First-principles data

| formula | space group | functional | crystal density [g/cm3] | E_hull (compound itself excluded from the hull) [meV atom⁻¹] | cohesive energy of the solid [eV/atom] | total DOS at the Fermi energy [per eV per atom] |
|---|---|---|---|---|---|---|
| monoclinic In2CoY | C2/m | r2SCAN | 7.25 | 68 | 3.79 | 0.54 |
| tetragonal TiGaN | P4/nmm | r2SCAN | 5.74 | 52 | 5.35 | 0.38 |